Simulation summary

| compound | symmetry | case | theory | remark | result |
|---|---|---|---|---|---|
| HfSeTe | - | neutral Hf vacancy (V_{Hf}) (next to 4 Se and 2 Te) in a sheet, 27-atom supercell, referenced to the pure elements | GGA-PBEsol | - | ΔEf 4.96 eV |
| Pt6Cu5Sb | Immm, #71 | - | GGA-PBEsol | without LO-TO splitting | highest Γ-point phonon frequency 224 cm^-1 |
| FrCrSe2 | R3m, #160 | (11-20) surface plane, t_film = 3.9 Å | revTPSS | - | magnetic moment per atom 0.75 μB per atom |
| AgInHfS4 | Imma, #74 | neutral Ag-on-Hf antisite defect (Ag_{Hf}), 56 atoms per supercell | HSE | - | computed width of the largest electronic gap close to EF 0.996 eV; computed E_LUMO − E_HOMO 0.428 eV; net spin magnetisation per cell 1 Bohr magnetons; largest single-site spin moment (m_max) 0.214 Bohr magnetons |
| Ti2In3 | P4/m | (100) surface, 10.1 Å film | GGA-PBEsol | - | specific surface energy 1.35 J/m2 |
| trirutile Cr2TeO6 | - | (0 0 1) surface plane, t_film = 4.6 Å | r2SCAN+rVV10 | - | magnetic moment per atom 0.67 μB per atom |
| orthorhombic CuGeO3 | Pmma | Ni substituting for Ge, 1 in 6 | r2SCAN+rVV10 | not the ground state; doubtful | net spin magnetisation per cell 2 Bohr magnetons; largest single-site spin moment (m_max) 1.834 Bohr magnetons |
| Ba3W2O9 | R-3m, #166 | Ba-site Ca (Ca_{Ba}) (site 1 of 2), sublattice concentration 1/12 | DFT-LDA | doubtful: it includes the strain energy of another functional's geometry | substitution energy E_sub 0.60 eV |